First-principles data

formula & system & theory & density of states within about 0.2 eV of the Fermi level [states/eV per atom] & mean Fermi velocity [10⁵ m/s] & spin polarisation near the Fermi level [%] & largest spin moment on one atom [μB] \\
\hline
layered LiNiO$_2$ & biaxial ε$_∥$ = +1.6%, (0001) plane & revPBE & 0.588 & 1.562 & 100 & 0.794 \\